Calculated properties

r2SCAN run on C₈H₆N₂O₂Te₄ (P-1) finished: N(E) within ~0.4 eV of E_F = 0.088 states/eV per atom
rVV10 run on VBr₃ (C2/m), alternating spin-up and spin-down (100) planes finished: N(E) within ~0.4 eV of E_F = 0.798 states/eV per atom, maximum local spin moment = 1.822 μB
LDA run on V3Cr4 (R-3) finished: N(E) within ~0.4 eV of E_F = 0.880 states/eV per atom
r²SCAN-L run on WMnFeGa (P4222), at 10 GPa finished: N(E) within ~0.4 eV of E_F = 0.477 states/eV per atom